Simulation summary

[harmonic transition-state theory on RPBE//rev-vdW-DF2] ring-to-chain isomerization of adsorbed C6 on Si-terminated CoSi2(111), chain-C6: a chain of bare carbon atoms, ring-C6: a ring of bare carbon atoms (remark: the surface itself rearranges): log10 of the backward rate constant in s⁻¹ (300 °C) = -4.1
[harmonic transition-state theory on optB88-vdW//rev-vdW-DF2] surface reaction Ru(PF2)2(PF3)_ads → Ru(PF2)(PF3)_ads + PF2_ads over Ru(0001) (remark: the same calculation in rev-vdW-DF2 missed its lab check on barriers): log10 of the backward rate constant in s⁻¹ (300 °C, per site at unit coverages) = 8.0